- CH₃Cl adsorbed on Al/Cu-terminated η2-CuAl (001) (b < c < a axis convention): rev-vdW-DF2 shortest bond from adsorbate Cl to surface Al 2.62 Å, C-H bond length within the adsorbate 1.09 Å, C-Cl bond length within the adsorbate 1.81 Å
- Al(111) with adsorbed ClF₃ and no other surface species or termination layer, coverage 0.91 per nm², reacted: split into Cl (on Al) and 3 × F (on Al), 3 Cl-F bonds opened: r2SCAN+rVV10 shortest bond from adsorbate Cl to surface Al 2.34 Å, shortest bond from adsorbate F to surface Al 1.65 Å